1. amorphous SiO$_2$ with 4.1 OH/nm², band of the antisymmetric deformation of CH3 bonded to Si (4 modes per cell) at the reacting site after the step O-H* + SiMe3(OEt) → O-SiMe2(OEt)* + CH4, cell area 1.5 nm²: GGA-PBEsol (remark: not checked against measurements; one small patch, and a learned potential made the glass; the product may have lower forms) infrared intensity (per cell, field normal to the surface) 7.6 km/mol
2. β-phase Si$_3$N$_4$ (0001) surface with areal densities of 6.0 NH$_2$/nm² and 6.0 NH/nm², band of the bend of NH bonded to two Si (the highest in wavenumber of 3 such; one mode per cell) at the reacting site after the step N-H* + Si(nPr)Cl3 → N-Si(nPr)Cl2* + HCl, cell area 1.5 nm²: GGA-PBEsol (remark: not checked against measurements; the product may have lower forms) infrared intensity (per cell, field normal to the surface) 91 km/mol
3. Si(100)-(2×1), with one H on each dimer atom, band of the rock of CH3 bonded to C (mixed with the skeletal bend at C bonded to two C and O; 8 modes per cell) at the reacting site after the step Si-H* + Ir(acac)3 → Si-Ir(acac)2* + Hacac, 1.2 nm² cell: GGA-PBEsol (remark: not checked against measurements; the product may have lower forms) infrared intensity (per cell, field normal to the surface) 10 km/mol